Simulation summary

Formula & Space group & Theory & Result \\
\hline
Mg₂OS & No. 59 & r²SCAN & D_calc 2.90 g/cm^3; decomposition energy ΔEd (compound minus competing phases) 68 meV atom⁻¹; E_coh per atom 4.56 eV per atom \\
KBaTiNbO6 & Pm & HSE06 & computed minimum vertical gap between the valence and conduction bands 3.53 eV; computed band-gap energy (incl. SOC) 3.52 eV \\